{"formula": "9R-zinc sulphide", "sg": "R3m", "xc": "PBEsol+U", "relative permittivity εr (electronic contribution, averaged over directions)": 5.596, "zero-frequency electronic refractive index (directional average)": 2.366, "extraordinary minus ordinary refractive index": 0.016, "experimental value": "ZnS (phase not stated): electronic permittivity = 5.1, refractive index = 2.3 (visible spectrum); ZnS (wurtzite, P63mc): size of the birefringence = 0.004 (single crystal, at 1400 nm)"}
{"formula": "hexagonal Ni3ScB2", "sg": "P6/mmm", "xc": "LDA (VWN)", "electronic density of states near the Fermi level (within about 0.4 eV) [states/eV per atom]": 0.613}